Computed values

hexagonal Sr2Ag2SbP (space group P-6m2) by r²SCAN+rVV10 -> calculated band gap with spin-orbit coupling 0.00 eV
Cd2SbCl (space group I-42d) by r²SCAN+rVV10 -> mean electron mass 0.12 m_e
BaCa5Zn4 (space group P4/mmm) by r²SCAN -> mean Bader basin volume (Ba) 46.1 Å³, mean Bader basin volume (Ca) 18.6 Å³, mean Bader basin volume (Zn) 36.8 Å³
orthorhombic La3AgGa (space group Cmcm) by r²SCAN -> mean Bader charge (La) 0.91 e, mean Bader charge (Ag) -1.24 e, mean Bader charge (Ga) -1.49 e
Ruddlesden–Popper Li2SrTa2O7 (space group I4/mmm) by r²SCAN shifted to the HSE06 gap -> refractive index at long wavelengths 2.00, electronic permittivity 4.00, refractive index at 589 nm 2.04, birefringence at long wavelengths 0.029, birefringence at 589 nm 0.025, Abbe number 32
La2V2N5 (space group C2/m) by r²SCAN -> unscreened plasma energy of free electrons 2.24 eV, least unscreened plasma energy over polarisations 1.26 eV, lowest plasmon 12.66 eV, interband onset 0.50 eV, sunlight absorbed by an opaque piece 69 %, daylight through a 10 nm film 55 %
tetragonal SrMg9Ag2 (space group I41/amd) by r²SCAN -> interband ε2 (0.5 eV) 109, interband ε2 (0.75 eV) 72, interband ε2 (1 eV) 54, interband ε2 (1.25 eV) 38, interband ε2 (1.5 eV) 27, interband ε2 (2 eV) 14
orthorhombic Y5AsSe4 (space group Immm) by HSE06 -> calculated band gap 0.00 eV